{"compound": "Mo", "space_group": "Im-3m, No. 229", "system": "ordered alloy with Ni substituting for 1 of 16 Mo atoms, neutral Mo15Ni supercell, space group Pm-3m, uniaxial tension along [100], transverse stresses relaxed", "method": "r2SCAN", "spacing of the Mo-Mo neighbours stretched most by the load at 0% strain in tension [Å]": 3.139, "spacing of the Mo-Mo neighbours stretched most by the load at 1% strain in tension [Å]": 3.173, "spacing of the Mo-Mo neighbours stretched most by the load at 2.5% strain in tension [Å]": 3.224, "spacing of the Mo-Mo neighbours stretched most by the load at 5% strain in tension [Å]": 3.309, "spacing of the Mo-Mo neighbours stretched most by the load at 7.5% strain in tension [Å]": 3.394, "spacing of the Mo-Mo neighbours stretched most by the load at 10% strain in tension [Å]": 3.476}